Computed values

| Formula | Space group | System | Theory | Remark | Isotropic ³¹P hyperfine coupling a [MHz] | Axial ³¹P hyperfine coupling b (A∥ = a + 2b) [MHz] |
|---|---|---|---|---|---|---|
| zinc-blende indium phosphide | #216 | P antisite on the In site complexed with substitutional C on the P site, charge 0, spin 1/2, about Cs symmetry, nucleus: P with 4 In at 2.56 to 2.57 Å, 4.33 Å from the atom with the most spin | HSE | the isotropic part lacks core polarization | 88.5 | 8.04 |
| 3C-gallium phosphide | - | substitutional Hf on the Ga site, charge 0, spin 1/2, about D2 symmetry, nucleus: P with 4 Ga at 2.35 to 2.36 Å, 5.99 Å from the atom with the most spin, mean of 4 alike | PBEsol on HSE06 geometries | the isotropic part lacks core polarization; in a test radical the isotropic part was over 25% off the all-electron value | 14.3 | 1.71 |
| β-silicon nitride | - | substitutional P on the Si site complexed with substitutional Ge on the Si site, charge 0, spin 1/2, about C1 symmetry, nucleus: P with 4 N at 1.57 to 1.67 Å, part of the defect, 3.07 Å from the atom with the most spin | PBEsol on HSE06 geometries | this charge is never the stable one; the isotropic part lacks core polarization; in a test radical the isotropic part was over 25% off the all-electron value | 162 | 18.4 |
| diamond-cubic Ge | Fd-3m | P on Ge's site next to a vacancy of Ge, at the measured lattice, charge -2, spin 1/2, about Cs symmetry, nucleus: P with 3 Ge at 2.38 Å, part of the defect, 3.62 Å from the atom with the most spin | DD-PBE0 on HSE06 geometries | probably depends on the cell's size; sensitive to the k-mesh; the isotropic part lacks core polarization | -4.21 | 1.04 |
| 4H-silicon carbide | - | substitutional P on the Si site complexed with a C antisite on the Si site, 4H polytype, charge 0, spin 1/2, on the quasi-cubic site of Si and the quasi-cubic site of Si, about C1 symmetry, nucleus: P with 4 C at 1.71 to 1.84 Å, part of the defect, 3.53 Å from the atom with the most spin | HSE | this charge is never the stable one; the isotropic part lacks core polarization | -7.81 | -0.49 |